Computed values

| Crystal | Case | Method | Remark | Result |
|---|---|---|---|---|
| H adatom on the Ru(0001) surface with an initial CO areal density of 7.5 nm⁻² | 1.59 nm² cell | optB88-vdW//rev-vdW-DF2 | the same calculation in rev-vdW-DF2 missed its lab check on clean surfaces | formation energy w.r.t. H2 gas -0.44 eV |
| nitrogen substituting for oxygen in amorphous InGaZnO4 | at an O site originally bonded to Ga at 1.83 Å, In at 2.11 Å, In at 2.18 Å, In at 2.27 Å, Fermi level at the conduction band minimum, against ½N2 and ½O2 | DD-PBE0 | a learned potential made the glass; not checked against measurements, and a related check on crystals missed; one site in one model | formation energy of the defect in the +1 charge state 6.14 eV; formation energy of the defect in the -1 charge state 3.48 eV |
| Al(CH3)I adsorbed on the Mo(111) surface | - | r2SCAN+rVV10//rev-vdW-DF2 | the same calculation in rev-vdW-DF2 missed its lab check; some starts fell apart, so it may be short-lived | formation energy w.r.t. Al(s) + CH4(g) + HI(g) + H2(g) -3.58 eV |
| Al(Me-amd) adsorbed on Rh(111) | Me-amd: N,N'-dimethylacetamidinate | r2SCAN+rVV10//rev-vdW-DF2 | the same calculation in rev-vdW-DF2 missed its lab check; the slab's lower magnetic state isn't used | formation energy w.r.t. Al(s) + CH4(g) + NH3(g) + H2(g) 1.75 eV |
| atomic O adsorbed on Ir(111) precovered with 7.8 O per nm² | 1.03 nm² cell | RPBE//rev-vdW-DF2 | the same calculation in rev-vdW-DF2 missed its lab check on clean surfaces | reaction energy of formation from gaseous H2O and gaseous H2 1.91 eV; adsorption energy difference from the bare surface (positive if weaker) 1.07 eV |